Simulation summary

Crystal & Space group & System & Theory & Remark & Result \\
\hline
ZrSnSe$_4$ & - & sheet & rSCAN & - & DOS within ~0.4 eV of E$_F$ 0.197 states/eV per atom \\
TaSn4S7Se3 & P3m1 & neutral Se vacancy (site 2 of 3), 45-atom cell & r2SCAN+D3(BJ)-ATM & - & DOS within ~0.4 eV of E$_F$ 0.178 states/eV per atom \\
LaCoC & P2$_1$/c, No. 14 & (010)-oriented surface, 9.4 Å film & PBEsol & - & DOS within ~0.2 eV of E$_F$ 0.546 states/eV per atom \\
Zr$_5$AlSb$_3$ & P6$_3$/mcm, No. 193 & neutral Zr$_{\mathrm{Al}}$, 36-atom cell & r2SCAN & - & average displacement of first-nearest-neighbor atoms away from the defect site 0.096 Å; maximum change in position of a host atom 0.139 Å \\
Bi$_2$AsTe & R$\bar{3}$m, No. 166 & (10$\bar{1}$0)-oriented surface, 7.8 Å film & v2-sregTM & doubtful & DOS within ~0.2 eV of E$_F$ 0.477 states/eV per atom \\
Al3GaSb4 & P-43m & - & PBEsol & - & Hill-averaged shear modulus G$_H$ 29.35 GPa; Young's modulus E in the Hill approximation 74.44 GPa; elastic tensor component C$_{11}$ 80.77 GPa; elastic tensor component C$_{12}$ 39.89 GPa; elastic tensor component C$_{44}$ 37.40 GPa; isotropic Poisson ratio (VRH) 0.268 \\
SbSeO & C2 & sheet, 4 layers & rVV10 & - & harmonic mean of the directional hole effective masses 2.321 m0 \\
Li$_4$CaSb$_2$ & R$\bar{3}$m, No. 166 & - & HISS+SOC & - & theoretical E$_g$^dir 2.325 eV \\
La$_2$Pt$_4$SnSi$_3$ & P$\bar{4}$m2, No. 115 & - & HSE06 & - & DOS within ~0.4 eV of E$_F$ 0.403 states/eV per atom \\
Sc$_2$W$_2$C$_3$ & C2/m, No. 12 & - & HSE12 & - & theoretical bandgap energy 0.00 eV \\
NaAuCo$_2$O$_4$ & C2/m, No. 12 & - & r2SCAN & doubtful: the cell and its end members may not have kept one structure & energy of mixing ΔE$_{mix}$ (reference states: AuCoO$_2$ and NaCoO$_2$, both in space group P63/mmc) 95.15 meV/atom \\
Mn$_3$Ga$_2$Al$_2$ & C2/m, No. 12 & - & HSE06 & - & magnetic moment per atom 1.41 μ_B/atom \\
BaAs$_3$ & P2$_1$/c, No. 14 & (010)-oriented surface, 15.7 Å film & PBEsol+D3(BJ) & - & theoretical bandgap energy 0.00 eV \\
Zr4NbC4 & I4/m & (001) surface, 9.3 Å film & r2SCAN & - & work function φ 3.41 eV \\
Co$_3$RhTe$_4$Br$_4$ & R3m, No. 160 & - & rVV10 & - & ΔE$_f$ -0.40 eV per atom \\
MgScGa & P31m, No. 157 & neutral V$_{\mathrm{Ga}}$ (next to 6 Mg and 3 Sc), 27-atom cell & SCAN & - & DOS within ~0.4 eV of E$_F$ 0.470 states/eV per atom \\
CdHg$_2$Zn$_2$Te$_5$ & I$\bar{4}$m2, No. 119 & (100)-oriented surface, 8.9 Å film & PBEsol & - & theoretical E$_g$^dir 0.961 eV \\
In2GaP2Sb & Cm & (010) surface, 6.3 Å film & HSE06 & - & theoretical E$_g$^dir 1.374 eV \\
Zr$_3$C & R$\bar{3}$m, No. 166 & - & PBEsol & - & lowest Γ-point phonon frequency excluding acoustic modes (imaginary reported as negative) 55.63 cm⁻¹ \\
Cs4Ca4AsPSb2 & I4mm & - & r2SCAN0 & - & cell volume per atom 39.6 Å³/atom \\
Sn2Ge5C & Pm & - & r2SCAN & - & ΔE$_f$ 0.35 eV per atom \\
UPTe & I4/mmm, No. 139 & neutral P$_{\mathrm{Te}}$, 30-atom cell & r2SCAN & - & DOS within ~0.4 eV of E$_F$ 0.847 states/eV per atom; spin polarization near E$_F$ 67.08 %; total spin moment m$_s$ of the cell 18.33 μ_B; maximum local spin moment 1.951 μ_B \\
CaPtP & P213 & neutral N interstitial, 24-atom cell & r2SCAN & - & DOS within ~0.4 eV of E$_F$ 0.343 states/eV per atom \\
Mg5Pd & P31m & Pt substituting for Pd, 1 in 12 & LDA & doubtful: it includes the strain energy of another functional's geometry & substitution energy -0.53 eV \\
CrCu$_3$Se$_4$ & P$\bar{4}$3m, No. 215 & Fe$_{\mathrm{Cr}}$, 1 in 4 & HSE06 & - & total spin moment m$_s$ of the cell 6 μ_B; maximum local spin moment 3.520 μ_B \\
Zr2Mo6S15Cl & P1 & - & PBEsol+DMFT & - & largest local d moment surviving at long times in the paramagnet 0.197 μ_B; largest instantaneous d-shell moment m$_{inst}$ 1.748 μ_B \\
thortveitite-type Mn$_2$P$_2$O$_7$ & - & Au$_{\mathrm{Mn}}$, 1 in 8 & HSE06 & not the ground state & theoretical largest energy gap near the Fermi level 2.778 eV; theoretical HOMO-LUMO gap 0.985 eV; total spin moment m$_s$ of the cell 36 μ_B; maximum local spin moment 4.455 μ_B \\
YScAgZn & F-43m & - & r2SCAN & - & cell volume per atom 21.4 Å³/atom \\
InAg8Te6 & P1 & middle pair & r2SCAN & doubtful: the cells may differ in a second way, such as a distortion that only some of them made, so their differences needn't come from the stated change & energy change ΔE on forming the pair from isolated defects -0.724 eV \\
ZnPbF6 & R-3 & (10-10) surface, 7.6 Å film & HSE06 & - & theoretical E$_g$^dir 2.654 eV \\
HfZr$_2$Ti$_3$N$_6$ & P2/m, No. 10 & - & vdW-DF2 & - & DOS within ~0.4 eV of E$_F$ 0.452 states/eV per atom \\
SrTiF6 & R-3m & (11-20) surface, 14.3 Å film & SOGGA & doubtful: it includes the strain energy of another functional's geometry & surface energy 0.12 J m⁻² \\